crystal	space group	system	functional	remark	result
Co4NiPtGa6	I4/mmm, No. 139	at 5 GPa	r2SCAN	-	lowest Γ-point phonon frequency excluding acoustic modes (imaginary reported as negative) 67.57 1/cm
Sc3In2Ga	P4/mmm, No. 123	-	PET-MAD-S 1.6 (machine-learned potential)	-	average volume per atom 21.0 A^3/atom
GaB2NAs2	P3m1, No. 156	at 6 GPa	PBE0	-	theoretical electronic band gap 1.72 eV
B2 VRu	Pm-3m, No. 221	-	LDA+SOC	-	density of states N(E) averaged over approximately EF ± 0.2 eV 1.662 states/eV per atom
Cu2PdZn3	P4/mmm, No. 123	-	PBEsol	doubtful: the cell is unstable against strain in DFT	elastic modulus C11 136.4 GPa; elastic modulus C12 161.0 GPa; elastic modulus C13 136.7 GPa; elastic modulus C33 167.8 GPa; elastic modulus C44 95.32 GPa
CsRbV2N4	F-43m, No. 216	+2% uniaxial strain along [110]	PBEsol	-	average volume per atom 17.7 A^3/atom
SrCaMgGa	F-43m	-	SevenNet-0 (machine-learned potential)	without LO-TO splitting	highest phonon wavenumber at q = 0 (without LO–TO splitting) 150 1/cm
RuIr3	P-6m2, No. 187	-	r2SCAN	-	density of states N(E) averaged over approximately EF ± 0.2 eV 1.011 states/eV per atom; average vF 5.181 10⁵ m/s